First-principles data

MACE-MPA-0 (machine-learned potential) gives Pd2BiTe (P-6m2) an energy of formation of -0.38 eV per atom.